{"compound": "Cu2Ga2Te3S", "space_group": "C2", "method": "Boltzmann equation in r2SCAN", "ratio of coherence conductivity κc to total lattice thermal conductivity κL at 300 K (BTE with the r2SCAN functional) [%]": 0.94, "max/min LTC anisotropy at 300 K (DFT-r2SCAN + BTE)": 1.08, "worst-direction phonon thermal conductivity kph at 300 K (Boltzmann transport, r2SCAN) [W/(m·K)]": 6.92, "mean relative spectral width of the phonon modes at 300 K from Boltzmann transport theory at the r²SCAN level [%]": 1.48, "isotropic average of the lattice thermal conductivity tensor at 300 K (Boltzmann transport, r2SCAN meta-GGA) [W/(m·K)]": 7.11}
{"compound": "Ba2GeP2", "space_group": "P21/c", "system": "(001)-oriented surface", "method": "r2SCAN meta-GGA", "γ_surf [J m⁻²]": 0.54}
{"compound": "BiNi2BP2O10", "space_group": "P21/m", "method": "r2SCAN+U", "density ρ [g/cc]": 5.39, "E_compound − E_competing phases [meV per atom]": -6, "experimental value": "BiNi2BP2O10 (phase not stated): density = 5.37 g/cm³ (single crystal, calculated from X-ray cell)"}
{"compound": "SrLaMgTaO6", "space_group": "Pc", "method": "r2SCAN+rVV10", "average volume per atom [Å³ per atom]": 12.6}